Simulation summary

formula, space group, case, theory, remark, result
gaseous AlCpH, -, name: (cyclopentadienyl)hydridoaluminium, PBE0-D3(BJ)//ωB97X-D3(BJ), not checked against measurements, vertical ionisation energy (VIE) 6.52 eV; adiabatic ionisation potential (AIP) 5.41 eV; EA_vert 0.18 eV; adiabatic electron affinity (rearranged anion) 1.02 eV; VDE of the anion after isomerisation 1.90 eV
BH2N(CH3)2 adsorbed on the Mo (111) facet, -, -, optB88-vdW//rev-vdW-DF2, the same calculation in rev-vdW-DF2 missed its lab check, "chemisorption or physisorption energy (negative if bound) -1.78 eV; formation energy (gas-phase reference states: BH3, NH3, CH4, H2) -1.58 eV"
gas-phase dissociative electron attachment e⁻ + Si(vinyl)Cl → Si(vinyl)⁻ + Cl, -, -, PBE0-D3(BJ)//ωB97X-D3(BJ), not checked against measurements, reaction threshold energy from thermochemistry at 0 K 3.28 eV
α-cristobalite SiO2(101) with 4.9 single silanols per nm², -, "reaction O-SiMe3* + ZrCp(NMe2)3 → O-Zr(C5H5)(NMe2)2* + SiMe3(NMe2) (inhibitor's displacement; following O-H* + SiMe3(NMe2) → O-SiMe3* + HNMe2; the grafted Si is bonded to one O of the surface), 1.63 nm² cell", HSE06-D3(BJ)//r²SCAN+rVV10, not checked against measurements, "adsorption energy before reaction (negative if bound) -1.23 eV; reaction energy from separated reactants to separated products -0.71 eV; energy of reaction from isolated reactants to isolated products, at the best site identified -0.83 eV; energy of reaction from isolated reactants to adsorbed products, before any product desorbs 0.31 eV"
aqueous cleavage of the Si-H bond of Si(SiH3)3-H (a cluster model of silicon) by acid hydrolysis with H3O⁺, -, "with 3 extra water molecules treated explicitly, 1 mol L⁻¹ etchant, direct pathway involving no adduct", ωB97M-V/C-PCM//B3LYP-D4, "this method missed its lab check; the change with temperature is unreliable; probably too high, as the hydronium must stay beside the bond", "log₁₀(k_TST/s⁻¹) per bond (80 °C, [etchant] = 1 M) -9.4; log₁₀(k_TST/s⁻¹) per bond (160 °C, [etchant] = 1 M) -6.8"
CH3 adsorbed on bare Cu(111), -, "coverage 1.14 per nm², intact", vdW-DF2, -, shortest C(adsorbate)-Cu(surface) bond length 2.04 Å
the aqueous cleavage of the W-O bond of WO2(OH)-OWO2OH (a cluster model of WO3) by acetic acid, -, "3 further explicit waters, etchant at 1 mol/L, a path on which the metal first binds the new group", ωB97M-V/SMD//B3LYP-D4, "this method missed its lab check; includes the metal's uptake of water; the metal may hold too few waters; forms with a further bridge, which can be much lower, were left out", "electronic energy of the reactant complex relative to the isolated reactants -109.8 kJ mol⁻¹; ΔE_elec of TS1 (W-O formation) vs. separated reactants -65.3 kJ mol⁻¹; Eel(INT1, bond intact, new non-water group on the metal) − Eel(separated reactants) -98.3 kJ mol⁻¹; electronic energy of the hydrogen-transfer transition state (TS2) referenced to the infinitely separated reactants -76.2 kJ mol⁻¹; electronic energy of the second intermediate (bond intact, new non-water ligand on the metal) relative to separated reactants -86.7 kJ mol⁻¹; electronic energy change from the isolated reactants to the product complex -60.0 kJ mol⁻¹"
aqueous-phase Si(GeH3)2(OH)-H, -, before reaction begins at the bond denoted by the dash, B3LYP-D4/C-PCM, -, length of the Si–H bond to the leaving group 1.485 Å
thermal ALD process for NiAl with Ni(PF3)4 as the first precursor and Al(C2H5)3 as the second reactant on Al- and Ni-co-terminated NiAl(110), -, "doses: 10 Pa for 2 s then 100 Pa for 10 s, with 5 s purges", a mean-field microkinetic model on RPBE//rev-vdW-DF2 (worse than guessing on published processes), "this model missed its lab check; no growth of NiAl, with solid C favoured; that may be false, as this functional puts deposition too far uphill; not yet steady", net number of Al atoms deposited per unit area per cycle at 400 °C 0.0091 atoms/nm²; net number of Ni atoms deposited per unit area per cycle at 400 °C 0.00 atoms/nm²
gas-phase dissociative ionization e⁻ + InHEt2 → InEt2 + H⁺ + 2 e⁻, -, -, r²SCAN-D4//ωB97X-D3(BJ), not checked against measurements, reaction threshold energy from thermochemistry at 0 K 16.45 eV
dissociation of WHCl4 into WHCl3 and Cl in the gas phase, -, -, r²SCAN-D4//ωB97X-D3(BJ), not checked against measurements, BDE at 0 K 3.08 eV
amorphous In-Ga-Zn oxide (In:Ga:Zn = 3:1:1), -, "Zn atom (bonded to 4 O; to 5 O without the defect; 2.22 Å from the defect) at an O vacancy holding one H (charge +1; as H on metal; the missing O was bonded to 1 In and 3 Zn; nearest metals In at 2.0 Å, Zn at 2.1 Å, Zn at 2.2 Å, Zn at 2.7 Å and Zn at 3.2 Å)", HSE06 on r²SCAN geometries, such values missed their lab check; a learned potential made the glass, ⁶⁷Zn quadrupolar coupling constant C_Q 27.9 MHz
gas-phase dissociation VO(OMe)⁻ → V(OMe)⁻ + O, -, -, ωB97M-V//ωB97X-D3(BJ), not checked against measurements, dissociation energy at 0 K 6.84 eV
the gas-phase dissociative ionization e⁻ + Ag(C2H4) → Ag⁺ + C2H4 + 2 e⁻, -, -, ωB97M-V//ωB97X-D3(BJ), not checked against measurements, reaction threshold energy from thermochemistry at 0 K 7.35 eV
Cl-covered Si(001)-2×1, -, "band of the Ge-Cl stretch of Cl bonded to Ge (one mode per cell) at the reacting site before the step SiCl2(g) + Cl* → SiCl3* (at a surface Ge atom next to Si), 2.4 nm² cell", r²SCAN+rVV10, "not checked against measurements; this method's intensities are noisy on Si and Ge, and weak ones by twofold or more", IIR per cell (E ⊥ surface) 8.2 km/mol
gaseous SiF2(NCO), -, name: difluoro(isocyanato)silicon, ωB97X-D3(BJ), -, Hirshfeld charge of the silicon atom 0.53 e; Hirshfeld charge q(F) per atom -0.18 e; Hirshfeld charge on the isocyanato ligand -0.16 e; net Hirshfeld spin population at the Si site 0.75; spin population (Hirshfeld) of each fluorine atom 0.07; Hirshfeld spin population on the isocyanato ligand 0.12
O vacancy near the interface of nitrided SiO2 on Si(001), -, "1.1 Å into the Si from interface 1, total charge 0, reaction: Si-Si + H2 → Si-H + H-Si", RPBE, one path at one site in one model; not checked against measurements, "barrier for the forward reaction 1.80 eV; back-reaction barrier, Eb,rev 1.44 eV; reaction energy (negative = exothermic) 0.36 eV"
"B_Si in Ti5Si3(0001) (Si/Ti-terminated, site depth 2.6 Å)", -, -, r²SCAN+rVV10 on rescaled rev-vdW-DF2 geometries, the same calculation in rev-vdW-DF2 missed its lab check on pure metals; the slab may have a lower magnetic state, "ΔE_sub (B from BH3(g) − 3/2 H2(g), Si to Si(s)) 0.20 eV; energy of segregation from the corresponding site 5.1 Å deep to this site (negative if favorable) -0.03 eV"
clean Si(001)-(2×1), -, "reaction H2O(g) → OH* + H* (dissociative adsorption) at the two atoms of one dimer (bare Ge and bare Ge), lateral cell area of 2.36 nm²", transition-state theory on rev-vdW-DF2//r²SCAN+rVV10, r2SCAN+rVV10 missed its lab check on barriers, "log₁₀ of the rate of crossing the barrier from the gas, per free site, in s⁻¹, at p = 1 Torr and T = 400 °C 0.3; log₁₀ of the rate of crossing the barrier from the gas, per free site, in s⁻¹, at p = 1 Torr and T = 600 °C 0.8; log₁₀ of the rate of crossing the barrier from the gas, per free site, in s⁻¹, at p = 1 Torr and T = 800 °C 1.1; log₁₀ of the rate of crossing the barrier from the gas, per free site, in s⁻¹, at p = 1 Torr and T = 1000 °C 1.4"
gaseous Ir(CH3O)Cl2, -, -, ωB97M-V//ωB97X-D3(BJ), a ground state's spin is unsure; strong spin-orbit coupling is left out, relative energy of the triplet state (singlet taken as zero) 13.3 kJ mol⁻¹
amorphous Si3N4 with 4.3 NH2 and 4.3 NH per nm², -, "reaction C5H7O2* + H2O → Hacac + OH* at a full inhibitor layer of acetylacetone (enol) (bound by Hacac + NH2* → C5H7O2* + NH3; 3.4 per nm²), 1.16 nm² cell, gas at 10 Pa", transition-state theory on rev-vdW-DF2//r²SCAN+rVV10, r2SCAN+rVV10 missed its lab check on layers' densities and losses; a higher saddle may lie on the way; its edge-sharing tetrahedra may be unusually reactive; one patch of a glass that a learned potential made; the loss may only thin the layer; the slab has a lower form, "log10 of the net turnover frequency in s⁻¹ at 150 °C, neglecting competing reactions -6.4; log10 of the net turnover frequency in s⁻¹ at 250 °C, neglecting competing reactions -5.2; log10 of the net turnover frequency in s⁻¹ at 350 °C, neglecting competing reactions -4.3; log10 of the net turnover frequency in s⁻¹ at 450 °C, neglecting competing reactions -3.7"
gaseous ZnEt(OMe), -, name: ethyl(methoxo)zinc, r²SCAN-D4//ωB97X-D3(BJ), not checked against measurements, vertical ionisation energy (VIE) 8.96 eV; adiabatic ionisation potential (AIP) 8.80 eV
eta-AuSn4, "Ccce, No. 68", "relaxed using the r2SCAN functional, c the shortest axis and b the longest", LAK + Boltzmann transport with a constant mean free path, not checked against measurements, "transverse ordinary magnetoresistance Δρ/ρ0 (three-axis mean, B × mean free path = 100 T·nm) 4.8 %; transverse ordinary magnetoresistance Δρ/ρ0 (three-axis mean, B × mean free path = 1000 T·nm) 85 %; longitudinal orbital MR (three-axis average, field × mean free path = 100 T nm) 2.2 %; longitudinal orbital MR (three-axis average, field × mean free path = 1000 T nm) 31 %"
H-terminated 4H-SiC(000-1), -, "reaction AlCH3(g) + H* → AlH(CH3)* (insertion in a surface bond) at a surface C atom, lateral cell area of 0.98 nm²", HSE06-D3(BJ)//r²SCAN+rVV10, not checked against measurements, "activation barrier from the adsorbed state 1.87 eV; apparent barrier referenced to separated reactants 1.43 eV; reverse barrier height Eb,rev 3.31 eV; overall kinetic barrier (largest cumulative energy climb between any state and a later one) 1.87 eV"
LiPd2Sn, "Fm-3m, No. 225", after r2SCAN structural relaxation, PBEsol + Boltzmann transport with a constant relaxation time, the same calculation in r2SCAN missed its lab check on Hall coefficients for a constant mean free path; the lattice has imaginary phonons at 295 K in one or more functionals, ordinary low-field Hall coefficient RH at 295 K (negative for electrons) 0.248 ×10⁻¹⁰ m³/C
the gas-phase dissociative ionization e⁻ + WOCl4(SMe2) → WOCl3(SMe2)⁺ + Cl + 2 e⁻, -, -, ωB97M-V//ωB97X-D3(BJ), not checked against measurements, reaction threshold energy from thermochemistry at 0 K 10.05 eV
ZrSi, "Cmcm, No. 63", interstitial Si (Si_i), PBEsol + transition-state theory with r²SCAN vibrations, the same calculation in r2SCAN missed its lab check on diffusion in compounds, "log10(D_defect,a / cm² s⁻¹) at 300 °C -14.6"
gas-phase reaction Zn(iPr)Cl → ZnCl + iPr, -, -, a collision-limit estimate on ωB97M-V//PBE0-D3(BJ), not checked against measurements, log10 of the upper limit to the high-pressure-limit rate constant (s⁻¹) at 200 °C -10.7; log10 of the upper limit to the high-pressure-limit rate constant (s⁻¹) at 300 °C -5.5; log10 of the upper limit to the high-pressure-limit rate constant (s⁻¹) at 400 °C -1.9
isolated system of two neutral krypton atoms, -, "zero of energy at infinitely separated atoms, lowest electronic state obtained", scalar-relativistic PBE0, the same calculation in r2SCAN missed its lab check on noble gases' repulsion below 80 eV, E_int at R = 3.5 Å 0.044 eV; E_int at R = 3.75 Å 0.011 eV
neutral Zr atom interacting with a neutral La atom in vacuum, -, "lowest state found, head-on (180° c.m. scattering), c.m. energies", scalar-relativistic r²SCAN, not checked against measurements; r2SCAN's free Zr atom has a configuration that isn't the lowest in CCSD(T); r2SCAN's free La atom has a configuration that isn't the lowest in CCSD(T), classical turning point at 1 eV 1.959 Å; classical turning point at 3 eV 1.884 Å; classical turning point at 10 eV 1.725 Å; classical turning point at 30 eV 1.513 Å; classical turning point at 100 eV 1.235 Å
Ti substituting for one Si atom in the topmost atomic layer of Si-terminated C54 TiSi2(111), -, "indexed with a < b < c, Ti off-site after relaxation", rev-vdW-DF2, this method missed its lab check on pure metals; the clean surface is partly reconstructed, formation energy of substitutional Ti on the Si site (referenced to the elemental solids) 0.89 eV; energy of segregation from the corresponding site 4.4 Å deep to this site (negative if favorable) 0.10 eV
glassy InGaZnO4, -, "In atom (bonded to 5 O; 3.99 Å from the defect) at an O vacancy (charge 0; the missing O was bonded to 2 In and 2 Zn; nearest metals In at 1.7 Å, Zn at 1.8 Å, In at 2.4 Å, Ga at 3.0 Å and Zn at 3.5 Å)", DFT (r2SCAN), not checked against measurements; a learned potential made the glass; includes a lasting rearrangement of the glass; with the core hole its sign may differ, initial-state ΔBE(In 1s) vs. the In mean in the defect-free film 0.06 eV; initial-state indium 1s core-electron binding energy minus that of the same atom without the defect -0.01 eV